Calculated properties

r²SCAN+SOC run on MgCd2Zn2O5 (Cm), Al substituting for Cd (site 1 of 2), 1 in 10 finished: calculated largest spacing between adjacent energy levels near the Fermi level = 0.926 eV, calculated energy separation between the highest filled and lowest empty states = 0.000 eV
mBJ run on SrBiAsO5 (P-1) finished: calculated largest spacing between adjacent energy levels near the Fermi level = 4.684 eV, calculated energy separation between the highest filled and lowest empty states = 4.684 eV
HSE06 run on In2AlP2As (Cm), neutral In-on-Al antisite, 36-atom cell finished: calculated largest spacing between adjacent energy levels near the Fermi level = 1.657 eV, calculated energy separation between the highest filled and lowest empty states = 1.657 eV
HSE06 run on BeZn3Te4 (beryllium zinc telluride) (P3m1), beryllium-site aluminum (Al_Be), sublattice concentration 1/4 finished: calculated largest spacing between adjacent energy levels near the Fermi level = 1.390 eV, calculated energy separation between the highest filled and lowest empty states = 0.000 eV